compound; symmetry; case; functional; remark; result
AlGaSb₂; No. 115; substitutional hafnium impurity at the aluminum site (Hf_{Al}), an ordered alloy, with the pure elements as reservoirs; r2SCAN+rVV10 with HSE06 band edges; not checked against measurements; "formation energy with the Fermi level at midgap 1.37 eV; favoured charge state with the Fermi energy at the middle of the band gap 1 e"
Al₂AsSb; No. 115; substitutional iridium impurity at the aluminum site (Ir_{Al}), an ordered alloy, with the pure elements as reservoirs; rev-vdW-DF2 with HSE06 band edges; not checked against measurements; "formation energy with the Fermi level at midgap 2.26 eV; favoured charge state with the Fermi energy at the middle of the band gap 0.00 e"
tetragonal BaO₃Ti; -; substitutional cadmium impurity at the barium site (Cd_{Ba}), with the pure elements as reservoirs; rev-vdW-DF2 with HSE06 band edges; "the perfect host is probably unstable at 0 K; not checked against measurements"; "formation energy with the Fermi level at midgap 5.31 eV; favoured charge state with the Fermi energy at the middle of the band gap 0.00 e"
orthorhombic PbZrO3; -; Er dopant on a Pb site, on the 4h site with 8 O neighbours at a mean 2.73 Å, elemental reservoirs; HSE06; "the guest's 4f shell is frozen; not checked against measurements"; "formation energy with the Fermi level at midgap -5.63 eV; favoured charge state with the Fermi energy at the middle of the band gap 1 e; formation energy (charge +1, Fermi level at VBM) -7.59 eV; formation energy (charge -1, Fermi level at VBM) -0.45 eV"
monoclinic As₂Se₃; No. 14; interstitial cobalt (Coᵢ), with the pure elements as reservoirs; r2SCAN+rVV10 with HSE06 band edges; "a lower state may be missing; not checked against measurements"; "formation energy with the Fermi level at midgap 0.46 eV; favoured charge state with the Fermi energy at the middle of the band gap 1 e"
GaAl3P4; P-43m; interstitial Mg, an ordered alloy, with the pure elements as reservoirs; r2SCAN with HSE06 band edges; "a lower state may be missing; not checked against measurements"; "formation energy with the Fermi level at midgap 1.18 eV; favoured charge state with the Fermi energy at the middle of the band gap 2 e"
Al₃InP₄; No. 215; interstitial silver (Agᵢ), an ordered alloy, with the pure elements as reservoirs; rev-vdW-DF2 with HSE06 band edges; "a lower state may be missing; not checked against measurements"; "formation energy with the Fermi level at midgap 1.82 eV; favoured charge state with the Fermi energy at the middle of the band gap 1 e"
Mg3CdTe4; P-43m; Na on Cd's site, an ordered alloy, with the pure elements as reservoirs; rev-vdW-DF2 with HSE06 band edges; not checked against measurements; "formation energy with the Fermi level at midgap -0.09 eV; favoured charge state with the Fermi energy at the middle of the band gap -1 e"
rock-salt PbSe; -; interstitial ruthenium (Ruᵢ), in the growth that favours it most, with chemical potentials relative to the elements of 0 eV for Ru; r2SCAN+rVV10 with HSE06 band edges; "a lower state may be missing; not checked against measurements"; formation energy with the Fermi level at midgap 2.87 eV
bixbyite La₂O₃; -; substitutional platinum impurity at the lanthanum site (Pt_{La}), on the 24d site with 6 O neighbours at a mean 2.45 Å, with the pure elements as reservoirs; r2SCAN with HSE06 band edges; not checked against measurements; "formation energy with the Fermi level at midgap 9.12 eV; favoured charge state with the Fermi energy at the middle of the band gap -1 e"
orthorhombic Sb₂Se₃; No. 62; interstitial platinum (Ptᵢ), with the pure elements as reservoirs; rev-vdW-DF2 with HSE06 band edges; "a lower state may be missing; not checked against measurements"; "formation energy with the Fermi level at midgap 0.79 eV; favoured charge state with the Fermi energy at the middle of the band gap 0.00 e"
zinc-blende SZn; -; interstitial ruthenium (Ruᵢ), with the pure elements as reservoirs; HSE06; "a lower state may be missing; a hybrid suits this metal reservoir poorly; not checked against measurements"; "formation energy with the Fermi level at midgap 3.30 eV; favoured charge state with the Fermi energy at the middle of the band gap 1 e; formation energy (charge +2, Fermi level at VBM) 0.31 eV; formation energy (charge +1, Fermi level at VBM) 1.61 eV; formation energy (charge 0, Fermi level at VBM) 3.79 eV; formation energy (charge -1, Fermi level at VBM) 7.13 eV"
GaAl7N8; Cm; Ir on Ga's site, an ordered alloy, with the pure elements as reservoirs; HSE06; "a hybrid suits this metal reservoir poorly; not checked against measurements"; "formation energy with the Fermi level at midgap 5.63 eV; favoured charge state with the Fermi energy at the middle of the band gap 0.00 e; formation energy (charge +2, Fermi level at VBM) 1.88 eV; formation energy (charge +1, Fermi level at VBM) 3.42 eV; formation energy (charge 0, Fermi level at VBM) 5.63 eV; formation energy (charge -1, Fermi level at VBM) 8.74 eV"
AlAs; -; interstitial manganese (Mnᵢ), with the pure elements as reservoirs; rev-vdW-DF2 with HSE06 band edges; "a lower state may be missing; not checked against measurements"; "formation energy with the Fermi level at midgap 2.05 eV; favoured charge state with the Fermi energy at the middle of the band gap 2 e"
Al₅O₁₂Y₃ garnet; -; substitutional niobium impurity at the yttrium site (Nb_{Y}), with the pure elements as reservoirs; HSE06; "a hybrid suits this metal reservoir poorly; not checked against measurements"; "formation energy with the Fermi level at midgap 3.62 eV; favoured charge state with the Fermi energy at the middle of the band gap 1 e; formation energy (charge +2, Fermi level at VBM) -2.19 eV; formation energy (charge +1, Fermi level at VBM) 0.47 eV; formation energy (charge 0, Fermi level at VBM) 4.63 eV; formation energy (charge -1, Fermi level at VBM) 10.58 eV"
2H-MoTe2; P63/mmc; Pd on Mo's site, with the pure elements as reservoirs; r2SCAN+rVV10 with HSE06 band edges; not checked against measurements; "formation energy with the Fermi level at midgap 1.89 eV; favoured charge state with the Fermi energy at the middle of the band gap 0.00 e"
Aurivillius-phase Bi₂O₉SrTa₂; No. 36; substitutional gallium impurity at the tantalum site (Ga_{Ta}), with the pure elements as reservoirs; r2SCAN with HSE06 band edges; not checked against measurements; "formation energy with the Fermi level at midgap 6.13 eV; favoured charge state with the Fermi energy at the middle of the band gap -2 e"
zinc-blende CdS; F-43m; interstitial K, with the pure elements as reservoirs; HSE06; "a lower state may be missing; not checked against measurements"; "formation energy with the Fermi level at midgap 0.11 eV; favoured charge state with the Fermi energy at the middle of the band gap 1 e; formation energy (charge +1, Fermi level at VBM) -0.94 eV"
HfO₂; No. 29; interstitial iron (Feᵢ), with the pure elements as reservoirs; HSE06; "a lower state may be missing; a hybrid suits this metal reservoir poorly; not checked against measurements"; "formation energy with the Fermi level at midgap 3.12 eV; favoured charge state with the Fermi energy at the middle of the band gap 2 e; formation energy (charge +4, Fermi level at VBM) -5.99 eV; formation energy (charge +3, Fermi level at VBM) -5.00 eV; formation energy (charge +2, Fermi level at VBM) -2.97 eV; formation energy (charge +1, Fermi level at VBM) 0.24 eV"
tellurobismuthite (Bi₂Te₃); -; substitutional magnesium impurity at the bismuth site (Mg_{Bi}), with the pure elements as reservoirs; r2SCAN+rVV10 with HSE06 band edges; not checked against measurements; "formation energy with the Fermi level at midgap -1.18 eV; favoured charge state with the Fermi energy at the middle of the band gap -1 e"
tetragonal O₃PbTi; -; substitutional strontium impurity at the titanium site (Sr_{Ti}), with the pure elements as reservoirs; rev-vdW-DF2 with HSE06 band edges; "not converged with the cell's size; not checked against measurements"; "formation energy with the Fermi level at midgap 3.21 eV; favoured charge state with the Fermi energy at the middle of the band gap -2 e"
fluorite CeO2; -; Ag dopant on a Ce site, chemical potentials referenced to the elemental phases; rev-vdW-DF2 with HSE06 band edges; not checked against measurements; "formation energy with the Fermi level at midgap 12.25 eV; favoured charge state with the Fermi energy at the middle of the band gap -1 e"
wurtzite BeO; -; substitutional platinum impurity at the beryllium site (Pt_{Be}), with the pure elements as reservoirs; rev-vdW-DF2 with HSE06 band edges; "not converged with the cell's size; not checked against measurements"; "formation energy with the Fermi level at midgap 11.07 eV; favoured charge state with the Fermi energy at the middle of the band gap -1 e"
O₆Pb₂TiZr; No. 160; substitutional iridium impurity at the lead site (Ir_{Pb}), on the 3a site with 9 O neighbours at a mean 2.77 Å, with the pure elements as reservoirs; HSE06; "a lower state may be missing; a hybrid suits this metal reservoir poorly; not checked against measurements"; "formation energy with the Fermi level at midgap 2.93 eV; favoured charge state with the Fermi energy at the middle of the band gap -1 e; formation energy (charge +4, Fermi level at VBM) -1.00 eV; formation energy (charge +2, Fermi level at VBM) 0.17 eV; formation energy (charge +1, Fermi level at VBM) 1.51 eV; formation energy (charge 0, Fermi level at VBM) 3.02 eV"